Within r2SCAN+D3(BJ), a neutral vacancy on the Sn sublattice (site 3 of 4) in trigonal ZrSn₄S₂Se₈ (#156) (calculated in a cell of 45 atoms) (remark: doubtful: the cell's symmetry or starting geometry may have kept it from a lower structure) is found to have an average nearest-neighbor outward relaxation at the defect site of -0.039 Å and a maximum displacement of a host atom from its unrelaxed position of 0.839 Å.
Within r2SCAN+D3(BJ), a neutral vacancy on the Se sublattice (6-fold site) in trigonal Sb₂Se (#164) (calculated in a cell of 36 atoms) is found to have an average nearest-neighbor outward relaxation at the defect site of -0.123 Å and a maximum displacement of a host atom from its unrelaxed position of 0.480 Å.
Neutral antisite Ni on the Y sublattice (14-fold site) in orthorhombic Y₅Ni₂Bi (#69) (calculated in a cell of 32 atoms) was studied in DFT (r2SCAN), where its average nearest-neighbor outward relaxation at the defect site equals -0.128 Å and its maximum displacement of a host atom from its unrelaxed position equals 0.326 Å.
Within DFT (r2SCAN), neutral antisite S on the P sublattice in orthorhombic cobalt phosphosulfide (#31) (calculated in a cell of 24 atoms) is found to have an average nearest-neighbor outward relaxation at the defect site of 0.008 Å and a maximum displacement of a host atom from its unrelaxed position of 0.028 Å.
A neutral vacancy on the Ni sublattice (next to 4 Ga and 8 Ni) in tetragonal PtNi₅Ga₂ (#139) (calculated in a cell of 32 atoms) was studied in DFT (r2SCAN), where its average nearest-neighbor outward relaxation at the defect site equals -0.004 Å and its maximum displacement of a host atom from its unrelaxed position equals 0.034 Å.
Within DFT-PBEsol, a neutral vacancy on the Zn sublattice (site 2 of 6) in rhombohedral MgZn₆Te₇ (#160) (calculated in a cell of 42 atoms) is found to have an average nearest-neighbor outward relaxation at the defect site of -0.196 Å and a maximum displacement of a host atom from its unrelaxed position of 0.346 Å.
Within DFT (r2SCAN), a neutral Zn vacancy (next to 3 S and 1 Se) in CdZn2S2Se (R3m) (24-atom cell) is found to have an average nearest-neighbor outward relaxation at the defect site of -0.038 Å and a maximum displacement of a host atom from its unrelaxed position of 0.222 Å.
Within DFT (r2SCAN), a neutral vacancy on the Ge sublattice (site 2 of 4) in monoclinic Ge₂Si₅ (#8) (calculated in a cell of 42 atoms) is found to have an average nearest-neighbor outward relaxation at the defect site of -0.622 Å and a maximum displacement of a host atom from its unrelaxed position of 2.256 Å.
Within DFT (r2SCAN), a neutral Si vacancy (site 1 of 9) in Ge7Si9 (Cm) (48-atom cell) is found to have an average nearest-neighbor outward relaxation at the defect site of -0.178 Å and a maximum displacement of a host atom from its unrelaxed position of 0.354 Å.
Neutral antisite Au on the Sn sublattice in monoclinic AgAu₃Sn (#15) (calculated in a cell of 30 atoms) was studied in DFT-PBEsol, where its average nearest-neighbor outward relaxation at the defect site equals -0.034 Å and its maximum displacement of a host atom from its unrelaxed position equals 0.055 Å.
Within DFT (r2SCAN), neutral antisite P on the Ge sublattice in tetragonal magnesium germanium phosphide (#115) (calculated in a cell of 32 atoms) is found to have an average nearest-neighbor outward relaxation at the defect site of -0.137 Å and a maximum displacement of a host atom from its unrelaxed position of 0.137 Å.
A neutral vacancy on the P sublattice (5-fold site) in tetragonal Ca₂Ni₄ZnP₃ (#115) (calculated in a cell of 30 atoms) was studied in DFT (r2SCAN), where its average nearest-neighbor outward relaxation at the defect site equals 0.353 Å and its maximum displacement of a host atom from its unrelaxed position equals 0.571 Å.
Within DFT (r2SCAN), a neutral Sn vacancy (site 2 of 2) in SnSi5 (P3m1) (36-atom cell) (remark: doubtful: a label or description may not fit the structure that was computed) is found to have an average nearest-neighbor outward relaxation at the defect site of -0.725 Å.
Within DFT (r2SCAN), a neutral vacancy on the Ba sublattice (site 2 of 2) in hexagonal BaSb (#189) (calculated in a cell of 36 atoms) is found to have an average nearest-neighbor outward relaxation at the defect site of 0.143 Å and a maximum displacement of a host atom from its unrelaxed position of 0.243 Å.
A neutral Sc vacancy in ScHfZn2 (P4/mmm) (32-atom cell) was studied in DFT (r2SCAN), where its average nearest-neighbor outward relaxation at the defect site equals -0.066 Å and its maximum displacement of a host atom from its unrelaxed position equals 0.071 Å.
Within DFT (r2SCAN), a neutral vacancy on the Hf sublattice (site 3 of 3) in triclinic Hf₅Ti₂C₇ (#2) (calculated in a cell of 42 atoms) is found to have an average nearest-neighbor outward relaxation at the defect site of 0.123 Å and a maximum displacement of a host atom from its unrelaxed position of 0.134 Å.
Within DFT (r2SCAN), a neutral Ti vacancy in Ti2Pt9Ge (P4/mmm) (24-atom cell) is found to have an average nearest-neighbor outward relaxation at the defect site of -0.013 Å and a maximum displacement of a host atom from its unrelaxed position of 0.327 Å.
Within DFT-PBEsol, a neutral vacancy on the N sublattice in hexagonal MnWN₂ (#194) (calculated in a cell of 32 atoms) is found to have an average nearest-neighbor outward relaxation at the defect site of 0.001 Å and a maximum displacement of a host atom from its unrelaxed position of 0.054 Å.
A neutral La vacancy (12-fold site) in La2Ag2Sn3 (P21/m) (28-atom cell) was studied in DFT (r2SCAN), where its average nearest-neighbor outward relaxation at the defect site equals -0.106 Å and its maximum displacement of a host atom from its unrelaxed position equals 0.260 Å.
Within DFT-PBEsol, neutral antisite Cu on the Se sublattice (next to 3 Cu and 1 Ge) in tetragonal TiCu₆GeSe₈ (#119) (calculated in a cell of 32 atoms) is found to have an average nearest-neighbor outward relaxation at the defect site of 0.099 Å and a maximum displacement of a host atom from its unrelaxed position of 0.291 Å.
Neutral antisite Pt on the Ru sublattice (site 2 of 2) in tetragonal Ru₄Pt₃ (#139) (calculated in a cell of 35 atoms) was studied in DFT (r2SCAN), where its average nearest-neighbor outward relaxation at the defect site equals 0.028 Å and its maximum displacement of a host atom from its unrelaxed position equals 0.036 Å.
Within DFT (r2SCAN), a neutral vacancy on the Ga sublattice in tetragonal Ga₂BAs₃ (#119) (calculated in a cell of 54 atoms) is found to have an average nearest-neighbor outward relaxation at the defect site of -0.219 Å and a maximum displacement of a host atom from its unrelaxed position of 0.309 Å.
Neutral antisite Pd on the As sublattice in cubic Pd₂CuAs (#225) (calculated in a cell of 32 atoms) was studied in DFT (r2SCAN), where its average nearest-neighbor outward relaxation at the defect site equals 0.118 Å and its maximum displacement of a host atom from its unrelaxed position equals 0.147 Å.
Within DFT (r2SCAN), neutral antisite Co on the Si sublattice in tetragonal YCo₂Si₂ (#139) (calculated in a cell of 25 atoms) is found to have an average nearest-neighbor outward relaxation at the defect site of -0.033 Å and a maximum displacement of a host atom from its unrelaxed position of 0.057 Å.